First-principles data

According to B3LYP, Li4H4SeSO10 in P1, #1 (remark: doubtful: it includes the strain energy of another functional's geometry) has a ΔE_mix vs. P21 Li2H2SeO5 and P21 Li2H2SO5 of 1.292 meV per atom.